Task: estimate the rev-vdW-DF2 result for substitutional Pd on the Si site 2.8 Å below the Si/Ti-terminated C54-TiSi$_2$(131) surface (cell edges a₀ < b₀ < c₀) (remark: this method missed its lab check on pure metals).
Answer: E$_{sub}$ (Pd replacing Si, solid Pd and Si as references) 0.70 eV and segregation energy relative to the equivalent site 4.6 Å below the surface (negative if this site is favored) -0.43 eV

Q: What does r2SCAN+rVV10 on rescaled rev-vdW-DF2 geometries give for substitutional Ir at a lattice site 2.3 Å below the stepped Ru(10-15) surface (remark: the same calculation in rev-vdW-DF2 missed its lab check on pure metals)?
A: The E$_{sub}$ (Ir replacing Ru, solid Ir and Ru as references) is -0.10 eV and the segregation energy relative to the equivalent site 3.9 Å below the surface (negative if this site is favored) is 0.12 eV.

Q: What does r2SCAN+rVV10 on rescaled rev-vdW-DF2 geometries give for Zr_Mo in MoSi$_2$(10-11) (hexagonal, Si termination, site depth 1.7 Å) (remark: the same calculation in rev-vdW-DF2 missed its lab check on pure metals)?
A: The E$_{sub}$ (Zr replacing Mo, solid Zr and Mo as references) is -0.56 eV and the segregation energy relative to the equivalent site 4.6 Å below the surface (negative if this site is favored) is -0.86 eV.

Task: estimate the rev-vdW-DF2 result for Al-terminated NiAl(100) with one Al atom in the surface plane replaced by W (remark: this method missed its lab check on pure metals; the clean slab may be magnetic).
Answer: E$_{sub}$ (W replacing Al, solid W and Al as references) 2.71 eV

Q: What does BEEF-vdW on rescaled rev-vdW-DF2 geometries give for TiN(100) with one N at 2.1 Å depth replaced by Si (remark: the same calculation in rev-vdW-DF2 missed its lab check on pure metals)?
A: The ΔE$_{sub}$ for Si replacing N, bulk Si and gas-phase NH$_3$ − 3/2 H$_2$ references is 5.35 eV.

Q: What does r2SCAN+rVV10 on rescaled rev-vdW-DF2 geometries give for Sb in place of one Si atom 3.4 Å below the Si/Ti-terminated TiSi(210) surface (axes b < c < a) (remark: the same calculation in rev-vdW-DF2 missed its lab check on pure metals)?
A: The substitution energy of Sb for Si (Sb referenced to gas-phase SbH$_3$ minus 3/2 H$_2$, Si to solid Si) is 0.62 eV and the segregation energy relative to the equivalent site 5.0 Å below the surface (negative if this site is favored) is 0.08 eV.